Simulation summary

formula, space group, case, functional, remark, result
oxygen vacancy near the a-La2O3/a-HfO2 interface, -, "0.5 Å into the amorphous La2O3 from interface 1, total charge 0, reaction: the O vacancy + H2 → 2 H on its cations", r²SCAN+rVV10, "one path at one site in one model; the start was held apart, and is no minimum; the H2 is bound to the site; not checked against measurements", reaction energy (final less initial state) -2.37 eV
bare (110) face of RuAl, -, "C atom (in CO; bonded to O, and to Ru of the surface; one of 2 alike) of reacted dicobalt hexacarbonyl tert-butylacetylene (split into C10H9Co2O4 (on Al and Ru), 2 × CO (on Ru) and H (on Ru)), coverage 1.00 per nm²", PBEsol ΔSCF on r²SCAN+rVV10 geometries, not checked against measurements; other products may be lower, "core-level C 1s binding-energy shift (relative to C bonded to O and Co in gaseous CCTBA, a mean over 6 such atoms, after adding the adsorbate-free surface's work function) -2.66 eV"
planar-constrained hexagonal h-GaN with 8.33% of the cations replaced by Sr and 8.33% by Ge, -, "stress-free, one quasi-random Ga40Sr4Ge4N48 cell", r²SCAN+rVV10, not checked against measurements, energy relative to the wurtzite phase 455.1 meV per formula unit
gaseous Cu(nacnac)(OH2), -, "name: aqua(N,N'-dimethyl-2,4-pentanediiminato)copper", binary-encounter-Bethe (BEB) theory on Hartree-Fock orbitals with an ωB97M-V threshold, not checked against measurements, total electron-impact ionization cross section at 8 eV 0.613 Å²; total electron-impact ionization cross section at 10 eV 1.36 Å²; total electron-impact ionization cross section at 12 eV 2.26 Å²; total electron-impact ionization cross section at 15 eV 4.13 Å²; total electron-impact ionization cross section at 20 eV 9.03 Å²; total electron-impact ionization cross section at 30 eV 16.9 Å²
monoclinic HfO2, P21/c, "Sr on Hf's site next to interstitial Cu, charge +2, spin 1/2, about C1 symmetry, nucleus: Sr with 7 O at 2.28 to 2.53 Å, part of the defect, 2.37 Å from the atom with the most spin", DD-PBE0 on HSE06 geometries, the isotropic part lacks core polarization, isotropic ⁸⁷Sr hyperfine coupling a -17.7 MHz; axial ⁸⁷Sr hyperfine coupling b (A∥ = a + 2b) -5.70 MHz
amorphous 1:4:1 indium-gallium-zinc oxide, -, "H atom (neighbours Ga at 1.59 Å (which has 3 O), Ga at 1.93 Å (5 O); nearest O at 2.46 and 2.58 Å) at an O vacancy holding one H (charge -1; as H on metal; the missing O was bonded to 1 In and 3 Ga; nearest metals Ga at 1.8 Å, Ga at 2.0 Å, In at 2.5 Å, Ga at 2.5 Å and Ga at 3.1 Å)", LAK on r²SCAN geometries, "such values missed their lab check, which had only other elements; a learned potential made the glass; metals trap two of the electrons, and in HSE06 such forms are almost never as stable as charge +1", quadrupole coupling C_Q of ²H 0.089 MHz; field-gradient asymmetry η 0.12
unsupported 4-cation-layer (110) slab cleaved from ferroelectric o-ZrO2 (Pca21), -, "polar axis c, bare", r²SCAN+rVV10, not checked against measurements; it may have no barrier to the lower form; only metastable, surface energy (mean of both faces) 1.80 J/m²; energy relative to the bulk monoclinic (P21/c) phase 1080.5 meV per cation; energy above the lowest structure found for this film 43 meV per cation; magnitude of the difference between its faces' vacuum levels 0.00 eV
GeSi3, "P-4m2, No. 115", "Rh substituting for Si (Rh(Si)), an ordered alloy, on the 1c site with 4 Si neighbours at a mean 2.36 Å", DD-RSH-CAM, a charge may not be stable; this method missed its lab check on levels, zero phonon line (hole capture at charge 0) 0.43 eV